DFT results

| Compound | Symmetry | Functional | Remark | Static permittivity | experiment |
|---|---|---|---|---|---|
| Mg2Ta2O7 | C2/m | GGA-PBEsol | - | 14.0 | - |
| Zr2GeSiO8 | C2/m, no. 12 | r2SCAN meta-GGA | - | 26.7 | - |
| BaSnS2 | Pm | GGA-PBEsol | doubtful | 21.7 | - |
| Zn2SiO4 (zinc silicate) | I-42m, no. 121 | GGA-PBEsol | - | 6.8 | Zn2SiO4 (willemite, R-3): static permittivity = 6.6 (ceramic, microwave frequency) |